According to PBEsol, CrPt7 (I4/mmm, #139) (+3% uniaxial deformation along [001], cell otherwise fixed) (remark: doubtful) has a net moment of 0.31 μB/atom.
At the TM level, Hf3Ti3CoSeS (P-6, #174) ((0001) in-plane biaxial strain of -1.6%) shows a density of states within about 0.2 eV of the Fermi level of 0.664 states/eV per atom.
According to MACE-MPA-0 (machine-learned potential), Zr3TiO (Pm-3m, #221) (remark: without LO-TO splitting) has a top optical phonon of 403 cm-1.
At the LDA level, Al2Ga2N3As (P3m1, #156) (-3.6% uniaxial deformation along [0001], cell otherwise fixed) shows a density of states within about 0.2 eV of the Fermi level of 0.085 states/eV per atom.
According to PBEsol+D3, magnesium orthogermanate (Mg2GeO4) (P-3m1, #164) has a calculated smallest direct gap of 3.467 eV. Experimentally, Mg2GeO4 (spinel, Fd-3m) has an optical gap of 5.1 eV (film, spectroscopic ellipsometry).
According to r2SCAN, CuIrNiAl (Pmmm) has a bulk modulus of 221 GPa.
According to EAM (force field), CoPt3Ni3 (Imm2, #44) has a shear modulus (Hill average) of 56.66 GPa, a Young's modulus (Hill average) of 155.6 GPa, a Poisson's ratio (Hill average) of 0.373, a longitudinal speed of sound in a polycrystal of 4.231 km/s, a transverse speed of sound in a polycrystal of 1.905 km/s and an elastic Debye temperature of 275.9 K.
At the r2SCAN level, In3AlP3As (Cm, #8) ((010) in-plane biaxial strain of +1.2%) shows a volume of 25.3 Å³/atom.
At the PET-OMat-S+D3(BJ) (machine-learned potential) level, Rb2CaMgAs2 (P-4m2, #115) shows an elastic constant C44 of 9.63 GPa, a Poisson's ratio (Hill average) of 0.254, a longitudinal speed of sound in a polycrystal of 3.633 km/s, a transverse speed of sound in a polycrystal of 2.086 km/s and an elastic Debye temperature of 220.3 K.
According to HSE06, stannite-type Cu2CdSiTe4 has a volume of 28.3 Å³/atom.
According to PBEsol, CuV4AlTe8 (P-42m, #111) has a net moment of 0.57 μB/atom.
According to PBEsol, RbSeO2F (P21/m, #11) ((001) in-plane biaxial strain of -0.8%) has a calculated smallest direct gap of 3.297 eV.